DFT results

crystal  space group  functional  result
mercury platinum sulfide (HgPtS2)  P21/c  r²SCAN  mean atomic volume 21.1 Å3/atom
TaFe4Al8  I4/mmm  r²SCAN  maximum magnetic moment on an individual atom 1.89 μB; magnetization 0.44 T; magnitude of the spin polarisation of the Fermi-level density of states 5 %; energy by which FM order is favored over the best competing order 21 meV per magnetic atom
radium nickel manganese oxide (RaNiMn2O6)  Cmcm  r²SCAN  D_calc 5.90 g/cc; decomposition energy (negative if stable) 16 meV atom⁻¹; cohesive energy 5.10 eV per atom
Gd2AlGe2  Immm  r²SCAN  formation energy from the elements -0.78 eV per atom